Computed values

| formula | space group | case | theory | theoretical band-gap energy [eV] | measured |
|---|---|---|---|---|---|
| monoclinic MgNaRbO2 | C2/c | (001) face, 4.6 Å thick | DFT-HSE06 | 2.56 | - |
| ZnBeS2 | - | (11-20)-oriented film, t_film ≈ 7 Å, surface ∥ parent {110}_cubic | DFT-HSE06 | 4.18 | - |
| orthorhombic hafnium monoboride | Cmcm | (001) face, 8.0 Å thick | DFT-HSE06 | 0.00 | bulk HfB (phase not stated): band gap = 0 eV (a metal, no gap) |
| rhombohedral Zn2Hg2CdSe5 | R3m | - | r2SCAN+rVV10 | 0.28 | - |
| trigonal Co3Ru5 | P3m1 | (11-20) face, 6.6 Å thick | DFT-HSE06 | 0.00 | - |
| orthorhombic CdMgS2 | Pmc2_1 | (010) face, 21.1 Å thick | DFT-HSE06 | 3.24 | - |
| TiAuCuIn | F-43m | - | DFT-HSE06 | 0.00 | - |
| rhombohedral Al3GaPSb3 | R3m | (11-20) face, 6.4 Å thick | HSE03+SOC | 0.51 | - |